First-principles data

Within r2SCAN+rVV10, Tl₄SrV₂O₈ in R3̄m, no. 166 is found to have a net moment of 0.00 μB/atom.
SnTaO₃F in Cc, no. 9 was studied in r2SCAN+rVV10, where its net moment equals 0.00 μB/atom.
YP12I3 in P-1 was studied in r2SCAN+rVV10, where its net moment equals 0.00 μB/atom.
Within DFT-r2SCAN, Al2WN4 in Fd-3m is found to have a net moment of 0.00 μB/atom.
KBaIrH6 in F-43m was studied in DFT-r2SCAN, where its net moment equals 0.00 μB/atom.
KGaSbH in Pmn2₁, no. 31 was studied in DFT-HSE06, where its net moment equals 0.00 μB/atom.
ordered In₀.₅Ga₀.₅Te in Pm, no. 6 was studied in HSE06+D3, where its net moment equals 0.00 μB/atom.
Ba2MgSi in P4/mmm was studied in DFT-r2SCAN, where its net moment equals 0.00 μB/atom.
AuZn₅ in P6̄2m, no. 189 was studied in DFT-r2SCAN, where its net moment equals 0.00 μB/atom.
Nb₂Sb₃S₅ in P6̄m2, no. 187 was studied in vdW-DF-cx, where its net moment equals 0.00 μB/atom.
CsNaThTe₃ in Cmcm, no. 63 was studied in DFT-r2SCAN, where its net moment equals 0.00 μB/atom.
Within DFT-r2SCAN, dilithium hydrogen phosphate in P2₁, no. 4 is found to have a net moment of 0.00 μB/atom.
Within r2SCAN+rVV10, Zn₃Te in Pm3̄m, no. 221 is found to have a net moment of 0.00 μB/atom.
Within r2SCAN+rVV10, KSn₂As₂ in P6₃/mmc, no. 194 is found to have a net moment of 0.00 μB/atom.
CaIrN in P4/mmm, no. 123 was studied in r2SCAN+rVV10, where its net moment equals 0.00 μB/atom.
Within r2SCAN+D4, LuSeI in Pmmn, no. 59 is found to have a net moment of 0.00 μB/atom.
CsRbMoSe₄ in Pnma, no. 62 was studied in r2SCAN+rVV10, where its net moment equals 0.00 μB/atom.
Within r2SCAN+rVV10, BiSeI in C2/m is found to have a net moment of 0.00 μB/atom.
Within r2SCAN+rVV10, Ac₂GeBr in R3̄m, no. 166 is found to have a net moment of 0.00 μB/atom.
Within DFT-r2SCAN, B₂N in I4̄m2, no. 119 is found to have a net moment of 0.00 μB/atom.
Sc₂CoIn in P4/mmm, no. 123 was studied in DFT-r2SCAN (remark: the magnetic order is undecided), where its net moment equals 0.25 μB/atom.
Within DFT-PBEsol, Y2Mo10Rh3 in I4/mmm is found to have a net moment of 0.00 μB/atom.
Within HSE06+D3, calcium hydroxide in P3̄m1, no. 164 is found to have a net moment of 0.00 μB/atom.
Ti₄RhPd in Cmmm, no. 65 was studied in DFT-r2SCAN, where its net moment equals 0.00 μB/atom.